Relaxed structures from a DFT study of interstitial Ni at the Ga core of the 90° Shockley partial in GaP (F-43m)

They can include metastable forms and reference structures, such as a clean host or a free molecule. Learned potentials proposed many of the starting structures, and made any amorphous part.

The defect in the dipole's cell (Ga288NiP288, charge -2), relaxed in r2SCAN:
577
Lattice="18.8726 -18.9398 0.0166 21.1277 18.9398 -0.0294 0 0 15.4207" pbc="T T T"
P 21.743 -13.011 0.007
Ga 17.296 -12.225 0.008
Ga 23.946 -12.201 0.011
P 10.55 -9.854 0.021
P 17.276 -9.859 0.008
P 23.924 -9.849 0.011
Ga 19.507 -9.072 0.009
P 19.548 -6.71 0.012
P 26.162 -6.719 0.013
Ga 8.263 -5.864 0.016
Ga 21.777 -5.915 0.011
Ga 28.375 -5.949 0.028
P 21.895 -3.556 0.016
P 28.429 -3.598 0.032
P 8.155 -3.507 0.027
Ga 17.528 -2.76 -0.002
Ga 24.121 -2.749 0.005
P 3.253 -0.4 0.037
P 17.842 -0.409 0.011
P 24.418 -0.399 0.011
Ga 7.567 0.395 0.036
Ga 20.072 0.402 -0.001
P 27.057 2.718 0.007
P 34.066 2.712 -0.003
P 20.342 2.759 0.007
P 13.825 2.889 -0.008
Ga 16.017 3.607 0.004
Ga 22.585 3.559 0.006
P 29.417 5.847 0.022
P 16.078 5.947 0.007
P 22.686 5.924 0.004
Ga 18.283 6.722 0.001
Ga 24.926 6.711 0.008
Ga 31.658 6.681 -0.009
P 11.665 9.055 -0.012
P 18.295 9.073 -0.001
P 24.954 9.079 0
Ga 13.875 9.816 0.02
Ga 20.503 9.868 -0.007
Ga 27.191 9.873 0.005
P 20.456 12.226 -0.017
P 27.161 12.243 -0.007
Ga 16.043 12.949 -0.015
Ga 22.669 13.021 -0.017
Ga 18.112 16.15 -0.026
Ga 29.372 3.433 0.058
P 13.848 12.158 0.05
Ga 30.644 -2.898 0.184
Ga 13.413 0.588 0.214
P 31.211 -0.606 0.675
Ga 11.19 0.59 1.248
P 33.283 -0.6 1.61
P 11.87 -3.472 1.716
P 10.565 2.822 1.81
P 16.315 -16.171 1.925
Ga 18.528 -15.37 1.934
P 18.423 -13.011 1.934
P 25.043 -13.01 1.925
Ga 13.902 -12.261 1.934
Ga 20.639 -12.222 1.934
P 13.908 -9.873 1.93
P 20.612 -9.863 1.935
P 27.217 -9.871 1.923
Ga 16.153 -9.074 1.938
Ga 22.829 -9.07 1.937
Ga 29.437 -9.142 1.933
P 29.429 -6.812 1.939
P 16.201 -6.701 1.944
P 22.86 -6.714 1.938
P 9.455 -6.59 1.947
Ga 18.448 -5.917 1.941
Ga 25.078 -5.93 1.936
Ga 11.735 -5.845 1.859
P 18.578 -3.553 1.949
P 25.164 -3.572 1.935
P 4.753 -3.533 1.928
Ga 33.734 -2.914 1.907
Ga 20.824 -2.751 1.942
Ga 27.379 -2.804 1.945
Ga 14.186 -2.701 1.885
P 27.63 -0.443 1.886
Ga 4.37 0.418 1.945
Ga 23.345 0.414 1.92
Ga 37.772 0.411 1.894
P 4.054 2.774 1.918
P 17.05 2.758 1.933
P 23.683 2.767 1.939
Ga 32.814 3.428 1.913
Ga 25.967 3.538 1.937
Ga 6.247 3.572 1.908
Ga 19.264 3.554 1.937
Ga 12.724 3.67 1.896
P 32.78 5.839 1.912
P 19.364 5.916 1.931
P 26.047 5.915 1.938
P 12.764 5.996 1.924
Ga 8.365 6.73 1.88
Ga 14.982 6.713 1.932
Ga 21.584 6.716 1.931
P 14.984 9.053 1.941
P 21.611 9.08 1.924
P 28.335 9.083 1.935
Ga 17.187 9.842 1.928
Ga 23.836 9.878 1.926
P 17.146 12.192 1.92
P 23.801 12.24 1.916
Ga 19.34 13 1.913
Ga 26.028 13.051 1.923
P 19.225 15.356 1.897
Ga 21.41 16.169 1.897
P 21.115 18.532 1.905
Ga 9.436 -8.999 1.953
Ga 31.626 -6.059 2.022
Ga 6.96 -2.677 1.963
P 14.639 -0.374 1.984
P 21.1 -0.394 1.95
P 6.618 -0.331 2.032
Ga 16.839 0.395 1.96
P 30.468 2.64 2.037
Ga 28.308 6.681 1.953
P 31.58 -3.727 2.134
Ga 29.812 0.339 2.31
P 11.396 -0.351 3.454
P 36.596 -0.414 3.74
Ga 34.292 0.379 3.657
P 12.827 -6.641 3.835
P 34.831 -3.625 3.849
Ga 11.126 -2.7 3.751
Ga 1.064 0.403 3.845
Ga 26.597 0.377 3.791
P 34.04 2.734 3.814
P 7.308 2.793 3.843
P 13.761 2.787 3.82
Ga 36.285 3.546 3.814
Ga 9.478 3.621 3.75
P 9.463 5.965 3.799
Ga 31.669 6.683 3.847
P 20.452 12.214 3.841
P 27.245 12.351 3.844
Ga 16.043 12.959 3.85
Ga 22.662 13.013 3.841
P 22.528 15.371 3.829
Ga 18.111 16.169 3.81
P 19.637 -16.174 3.862
Ga 21.838 -15.372 3.866
P 15.062 -13.027 3.857
P 21.739 -13.017 3.863
Ga 17.294 -12.232 3.859
Ga 23.948 -12.237 3.858
P 10.556 -9.853 3.869
P 17.277 -9.866 3.861
P 23.909 -9.884 3.861
Ga 19.507 -9.077 3.862
Ga 26.117 -9.114 3.854
Ga 12.796 -9.033 3.852
P 26.117 -6.776 3.863
P 19.552 -6.714 3.865
Ga 28.337 -6.086 3.865
Ga 15.092 -5.877 3.87
Ga 21.779 -5.917 3.864
Ga 8.371 -5.627 3.874
P 28.318 -3.769 3.858
P 21.898 -3.557 3.867
P 15.199 -3.505 3.881
P 8.236 -3.163 3.893
Ga 3.6 -2.758 3.863
Ga 24.124 -2.762 3.861
Ga 17.487 -2.742 3.878
Ni 9.39 -1.253 3.928
P 3.285 -0.398 3.865
P 17.813 -0.391 3.935
P 24.379 -0.403 3.858
Ga 13.566 0.421 3.913
Ga 20.06 0.406 3.9
P 27.064 2.72 3.886
P 20.346 2.764 3.869
Ga 15.971 3.55 3.857
Ga 22.589 3.57 3.863
P 16.053 5.904 3.858
P 22.697 5.938 3.859
P 29.42 5.863 3.905
Ga 11.666 6.731 3.852
Ga 18.264 6.695 3.858
Ga 24.94 6.738 3.858
P 11.66 9.065 3.86
P 18.286 9.05 3.852
P 24.984 9.116 3.851
Ga 13.883 9.791 3.877
Ga 20.494 9.855 3.852
Ga 27.228 9.948 3.851
P 13.867 12.123 3.904
Ga 7.671 0.44 4.043
Ga 29.395 3.463 3.96
Ga 30.441 -2.928 4.06
P 29.866 -0.62 4.591
Ga 10.05 0.525 5.288
P 27.82 -0.598 5.551
P 33.445 -0.466 5.626
Ga 37.71 0.397 5.691
P 10.511 2.798 5.675
Ga 8.37 6.721 5.739
P 19.219 15.368 5.744
P 21.101 18.541 5.729
P 16.288 -16.179 5.776
Ga 18.512 -15.383 5.787
P 18.413 -13.02 5.79
P 25.042 -13.007 5.79
Ga 13.941 -12.22 5.786
Ga 20.632 -12.23 5.792
P 20.606 -9.869 5.792
P 27.22 -9.873 5.78
P 13.927 -9.845 5.779
Ga 16.168 -9.063 5.788
Ga 22.822 -9.079 5.787
Ga 29.434 -9.121 5.805
Ga 9.438 -9 5.79
P 29.427 -6.787 5.813
P 16.216 -6.697 5.787
P 22.851 -6.724 5.793
P 9.455 -6.593 5.789
Ga 31.637 -6.056 5.84
Ga 25.069 -5.957 5.793
Ga 18.461 -5.914 5.793
Ga 11.734 -5.846 5.796
P 4.725 -3.551 5.806
P 18.596 -3.555 5.794
P 25.139 -3.604 5.797
P 11.848 -3.464 5.833
Ga 27.352 -2.907 5.776
Ga 20.842 -2.753 5.799
Ga 33.725 -2.832 5.758
Ga 6.916 -2.684 5.802
P 21.152 -0.399 5.809
Ga 4.26 0.415 5.832
Ga 23.384 0.418 5.801
P 4.054 2.778 5.781
P 17.027 2.756 5.796
P 23.681 2.774 5.795
Ga 19.255 3.547 5.793
Ga 32.91 3.537 5.785
Ga 6.252 3.578 5.774
Ga 12.727 3.564 5.758
Ga 25.949 3.557 5.788
P 12.742 5.92 5.771
P 19.358 5.911 5.789
P 26.043 5.929 5.789
P 32.836 5.912 5.77
Ga 14.961 6.675 5.787
Ga 21.581 6.71 5.786
Ga 28.296 6.719 5.803
P 14.979 9.018 5.795
P 21.609 9.073 5.78
P 28.329 9.106 5.782
Ga 17.181 9.823 5.778
Ga 23.834 9.868 5.778
P 17.15 12.175 5.768
P 23.795 12.229 5.769
Ga 19.338 13.005 5.764
Ga 26.02 13.037 5.764
Ga 21.407 16.178 5.754
P 31.604 -3.72 5.897
Ga 14.141 -2.685 5.854
P 6.436 -0.364 5.884
Ga 16.686 0.404 5.858
P 30.678 2.7 5.889
P 14.39 -0.326 5.969
Ga 31.302 0.391 6.131
P 9.79 -0.382 7.468
Ga 34.514 0.35 7.546
Ga 10.392 -2.68 7.609
P 36.73 -0.423 7.649
Ga 9.491 3.615 7.635
P 19.628 -16.174 7.718
Ga 21.833 -15.373 7.722
P 15.065 -13.019 7.717
P 21.743 -13.012 7.719
Ga 17.296 -12.225 7.721
Ga 23.946 -12.201 7.706
P 17.278 -9.858 7.72
P 10.556 -9.843 7.721
P 23.924 -9.849 7.712
Ga 12.806 -9.06 7.715
Ga 19.509 -9.07 7.722
Ga 26.139 -9.071 7.706
P 12.859 -6.687 7.705
P 19.554 -6.707 7.725
P 26.162 -6.719 7.721
Ga 28.38 -5.956 7.739
Ga 8.262 -5.863 7.725
Ga 15.116 -5.906 7.721
Ga 21.785 -5.912 7.725
P 28.437 -3.594 7.737
P 34.828 -3.648 7.675
P 8.153 -3.507 7.709
P 15.268 -3.545 7.735
P 21.913 -3.549 7.728
Ga 17.53 -2.757 7.734
Ga 24.149 -2.752 7.73
Ga 3.607 -2.75 7.737
P 17.85 -0.407 7.731
P 24.547 -0.403 7.661
Ga 1.024 0.4 7.725
Ga 20.086 0.401 7.728
Ga 26.854 0.388 7.654
P 27.109 2.743 7.686
P 34.065 2.705 7.693
P 7.328 2.778 7.703
P 20.344 2.76 7.723
P 13.812 2.881 7.715
Ga 16.006 3.604 7.721
Ga 22.587 3.56 7.726
Ga 36.285 3.553 7.69
P 16.072 5.945 7.721
P 22.687 5.924 7.718
P 29.425 5.884 7.721
P 9.462 5.958 7.663
Ga 11.669 6.714 7.697
Ga 18.278 6.721 7.715
Ga 24.929 6.708 7.722
Ga 31.672 6.697 7.7
P 11.662 9.051 7.709
P 18.292 9.073 7.712
P 24.955 9.077 7.71
Ga 13.881 9.787 7.72
Ga 20.501 9.87 7.705
Ga 27.191 9.875 7.716
P 13.862 12.119 7.738
P 20.455 12.228 7.696
P 27.161 12.245 7.699
Ga 16.044 12.946 7.688
Ga 22.668 13.024 7.696
P 22.53 15.382 7.694
Ga 18.112 16.15 7.675
P 3.266 -0.395 7.781
Ga 7.57 0.399 7.767
Ga 29.415 3.492 7.765
Ga 30.666 -2.909 7.879
Ga 13.382 0.584 7.97
P 31.258 -0.61 8.292
Ga 11.17 0.586 9.066
P 33.303 -0.604 9.311
P 11.773 -3.434 9.497
P 16.305 -16.176 9.639
Ga 18.521 -15.373 9.647
P 18.422 -13.013 9.646
P 25.037 -12.979 9.628
Ga 13.903 -12.262 9.648
Ga 20.64 -12.222 9.646
P 13.912 -9.874 9.647
P 20.618 -9.862 9.646
P 27.215 -9.861 9.632
Ga 22.835 -9.066 9.645
P 22.873 -6.708 9.649
P 9.448 -6.625 9.647
Ga 11.712 -5.82 9.589
Ga 33.734 -2.921 9.61
Ga 14.13 -2.703 9.622
P 21.178 -0.395 9.646
P 27.714 -0.431 9.65
Ga 23.463 0.397 9.63
Ga 37.731 0.402 9.605
P 4.062 2.768 9.63
P 10.555 2.834 9.55
P 17.046 2.757 9.647
P 23.709 2.758 9.64
Ga 32.807 3.423 9.621
Ga 6.232 3.615 9.607
Ga 19.262 3.556 9.65
Ga 12.718 3.674 9.619
P 32.786 5.839 9.617
P 19.361 5.917 9.642
P 26.057 5.896 9.641
P 12.763 5.999 9.642
Ga 8.365 6.741 9.588
Ga 14.981 6.716 9.649
Ga 21.583 6.717 9.644
P 21.611 9.082 9.635
P 28.333 9.073 9.642
Ga 17.183 9.848 9.64
Ga 23.838 9.878 9.635
P 17.139 12.199 9.633
P 23.805 12.245 9.626
Ga 19.334 13.005 9.624
Ga 26.034 13.053 9.63
P 19.21 15.361 9.612
Ga 21.396 16.17 9.616
P 21.086 18.531 9.612
Ga 16.156 -9.074 9.652
Ga 29.429 -9.122 9.65
Ga 9.438 -9.023 9.659
P 29.421 -6.79 9.664
P 16.208 -6.701 9.66
Ga 31.64 -6.104 9.697
Ga 18.457 -5.915 9.656
Ga 25.091 -5.916 9.65
P 18.599 -3.551 9.668
P 25.199 -3.558 9.655
P 4.811 -3.522 9.655
Ga 27.424 -2.786 9.678
Ga 7.05 -2.682 9.685
Ga 20.851 -2.748 9.662
P 14.643 -0.388 9.701
Ga 4.426 0.409 9.686
Ga 16.84 0.393 9.675
P 30.471 2.671 9.715
Ga 25.993 3.513 9.656
Ga 28.313 6.677 9.668
P 14.982 9.054 9.657
P 31.611 -3.802 9.783
P 6.713 -0.327 9.81
Ga 29.904 0.353 9.934
P 11.331 -0.358 11.269
Ga 34.225 0.339 11.409
P 12.817 -6.637 11.547
Ga 10.756 -2.652 11.482
P 36.575 -0.412 11.466
Ga 1.051 0.404 11.547
P 34.01 2.71 11.53
P 13.747 2.763 11.532
Ga 36.257 3.526 11.528
Ga 9.474 3.663 11.489
P 9.465 6 11.511
P 22.538 15.374 11.539
Ga 18.095 16.18 11.525
P 19.638 -16.172 11.572
Ga 21.844 -15.373 11.578
P 15.055 -13.042 11.568
P 21.745 -13.014 11.573
Ga 17.288 -12.239 11.571
Ga 23.949 -12.216 11.57
P 10.556 -9.867 11.58
P 17.28 -9.872 11.572
P 23.92 -9.862 11.573
Ga 19.511 -9.078 11.574
Ga 26.129 -9.079 11.565
Ga 12.79 -9.032 11.564
P 19.563 -6.715 11.576
P 26.144 -6.736 11.579
Ga 28.353 -5.977 11.59
Ga 15.085 -5.879 11.58
Ga 21.792 -5.914 11.578
Ga 8.335 -5.766 11.582
P 21.931 -3.554 11.579
P 28.383 -3.646 11.615
P 34.816 -3.612 11.571
P 15.186 -3.509 11.59
P 8.352 -3.353 11.585
Ga 3.62 -2.761 11.572
Ga 17.482 -2.743 11.583
Ga 24.163 -2.749 11.594
P 3.281 -0.402 11.568
P 17.837 -0.395 11.63
P 24.478 -0.401 11.584
Ga 13.541 0.384 11.612
Ga 20.091 0.399 11.587
P 27.08 2.716 11.605
P 20.355 2.759 11.57
P 7.278 2.891 11.551
Ga 15.956 3.542 11.568
Ga 22.601 3.555 11.569
P 16.047 5.902 11.573
P 22.698 5.925 11.564
P 29.425 5.853 11.614
Ga 18.259 6.695 11.569
Ga 24.941 6.716 11.564
Ga 31.671 6.669 11.559
Ga 11.669 6.752 11.566
P 11.662 9.084 11.571
P 18.282 9.052 11.563
P 24.975 9.094 11.558
Ga 13.884 9.808 11.593
Ga 20.492 9.858 11.562
Ga 27.217 9.906 11.564
P 13.86 12.137 11.619
P 20.449 12.218 11.552
P 27.215 12.298 11.554
Ga 16.033 12.975 11.563
Ga 22.661 13.015 11.55
Ga 30.563 -2.871 11.684
P 30.996 -0.627 11.667
Ga 26.76 0.342 11.683
Ga 29.392 3.449 11.667
Ga 7.722 0.582 11.8
Ga 9.936 0.573 12.881
Ga 37.702 0.39 13.4
P 10.52 2.82 13.393
P 21.092 18.54 13.433
P 16.282 -16.183 13.487
Ga 18.506 -15.383 13.495
P 18.414 -13.02 13.5
P 25.039 -12.977 13.509
Ga 13.926 -12.238 13.493
Ga 20.635 -12.227 13.501
P 13.922 -9.861 13.483
P 20.612 -9.866 13.503
P 27.222 -9.852 13.491
Ga 16.164 -9.071 13.495
Ga 22.83 -9.069 13.502
Ga 29.434 -9.095 13.512
Ga 9.437 -9.028 13.507
P 29.429 -6.761 13.521
P 16.215 -6.705 13.491
P 22.868 -6.712 13.508
P 9.447 -6.63 13.508
Ga 18.46 -5.919 13.498
Ga 25.086 -5.918 13.508
Ga 11.707 -5.823 13.492
P 18.601 -3.56 13.49
P 25.197 -3.569 13.523
P 4.789 -3.549 13.492
P 11.759 -3.43 13.496
Ga 20.846 -2.756 13.497
Ga 33.728 -2.799 13.494
Ga 7.011 -2.695 13.496
Ga 14.09 -2.685 13.538
Ga 27.395 -2.707 13.529
P 21.152 -0.403 13.506
P 27.932 -0.447 13.54
P 33.477 -0.446 13.46
Ga 4.279 0.402 13.522
Ga 23.388 0.405 13.494
P 4.058 2.772 13.492
P 17.032 2.753 13.498
P 23.685 2.765 13.503
Ga 19.259 3.544 13.494
Ga 32.87 3.492 13.5
Ga 6.238 3.616 13.499
Ga 12.723 3.577 13.463
Ga 25.957 3.551 13.508
P 12.751 5.931 13.477
P 19.36 5.909 13.494
P 26.041 5.923 13.501
P 32.821 5.882 13.487
Ga 8.37 6.745 13.452
Ga 14.963 6.692 13.501
Ga 21.584 6.706 13.491
Ga 28.298 6.694 13.519
P 14.977 9.037 13.515
P 21.61 9.071 13.487
P 28.328 9.083 13.498
Ga 17.181 9.832 13.489
Ga 23.836 9.865 13.485
P 17.144 12.182 13.479
P 23.798 12.23 13.476
Ga 19.333 13.009 13.475
Ga 26.025 13.032 13.477
P 19.21 15.37 13.454
Ga 21.399 16.177 13.457
Ga 31.635 -6.016 13.561
P 31.602 -3.687 13.614
P 6.469 -0.379 13.55
Ga 16.701 0.399 13.551
P 30.632 2.651 13.599
P 14.411 -0.334 13.655
Ga 31.154 0.306 13.765
P 9.776 -0.374 15.088
Ga 10.387 -2.664 15.335
Ga 26.688 0.35 15.306
Ga 34.562 0.374 15.307
Ga 9.492 3.632 15.332
P 19.628 -16.174 15.423
Ga 21.832 -15.371 15.428
P 15.065 -13.016 15.426
Ga 12.8 -9.069 15.411
Ga 26.138 -9.069 15.421
P 12.856 -6.694 15.385
Ga 15.112 -5.908 15.42
P 34.828 -3.65 15.399
P 15.268 -3.547 15.402
Ga 3.612 -2.754 15.416
P 36.76 -0.422 15.388
Ga 1.021 0.4 15.416
P 7.332 2.777 15.402
Ga 36.285 3.559 15.4
P 9.461 5.972 15.372
Ga 11.671 6.718 15.399
P 22.534 15.379 15.383
